First-principles data

α-cristobalite SiO2(101) surface with 4.9 single silanol groups/nm², reaction O-H* + InCl3 → O-InCl2* + HCl (first ligand exchange), 1.63 nm² supercell by r²SCAN+rVV10 => length of the new In-O bond in the product 1.99 Å